DFT results

With HISS, we obtain for the Si_C–O_i center in 4H-carborundum (on the hexagonal site of C, net spin 1 μB at charge -1 and 0 μB at charge -2) (remark: one charge is never the lowest (negative U)) a mass-weighted displacement ΔQ between the charge states (-1/-2) of 2.01 amu^½ Å and a largest displacement of an atom between the charge states (-1/-2) of 0.26 Å.